1. Sc5TeSe5 (space group P-1), Vac_Se^{0} (site 2 of 3), calculated in a cell of 33 atoms: OFR2 electronic DOS in a window of about ±0.4 eV centered on the Fermi energy 0.495 states/eV per atom
2. Ta4Re2MoIr (space group Pmmm): PET-OMAD-S (machine-learned potential) bulk elastic modulus 263 GPa
3. In3Ga3P4As2 (space group P1), Sn_As (site 1 of 2), substituted fraction x = 1/6: DFT (LDA) computed E_LUMO − E_HOMO 0.000 eV
4. Sr2IrAuC (space group P4/mmm), Ba substituting for Sr, 1 in 12: MS0 electronic DOS in a window of about ±0.4 eV centered on the Fermi energy 0.346 states/eV per atom
5. Cs4AuCuAs2 (space group C2/m), Vac_Cu^{0}, calculated in a cell of 32 atoms: DFT-r2SCAN total spin magnetic moment of the cell 0.971 Bohr magnetons, maximum local spin moment 0.156 Bohr magnetons
6. CoNiSi4 (space group Pmmn): DFT-r2SCAN lattice parameter a 3.762 Å, b lattice parameter 5.336 Å, lattice parameter c 7.549 Å
7. Ba2SrIn2As3P (space group Cm): DFT-HSE06 average nearest-neighbor distance for arsenic atoms 2.633 Å, average nearest-neighbor distance for phosphorus atoms 2.656 Å
8. Co2MoSi3 (space group R3m), Al_Si (site 1 of 3), substituted fraction x = 1/12: DFT-r2SCAN lattice parameter a 3.819 Å, lattice parameter c 19.09 Å, average distance from the impurity site to the 10 nearest atoms 2.593 Å, ΔV/V (per-atom volumes) 0.899 %
9. cobalt sulfarsenide (space group Pmn21): vdW-DF2 electronic DOS in a window of about ±0.2 eV centered on the Fermi energy 0.070 states/eV per atom
10. GaAl5As3Sb3 (space group Pm), Ti substituting for Al (site 2 of 5), 1 in 20: PBEsol+SOC total spin magnetic moment of the cell 1.001 Bohr magnetons, maximum local spin moment 0.808 Bohr magnetons, highest atom-resolved orbital moment mL in absolute value 0.023 Bohr magnetons
11. TiVO4(010) surface (space group Imm2), film thickness 7.5 Å: DFT-r2SCAN net magnetization 0.17 Bohr magnetons per atom
12. YFe2Ge2 (space group I4/mmm), As_Ge, 25% As substitution: DFT-HSE06 (remark: doubtful: the cells may be in different spin or electronic states, so their differences needn't come from the stated change) electronic DOS in a window of about ±0.4 eV centered on the Fermi energy 0.266 states/eV per atom, spin polarization near EF -16.82 %, total spin magnetic moment of the cell 10.49 Bohr magnetons, maximum local spin moment 2.744 Bohr magnetons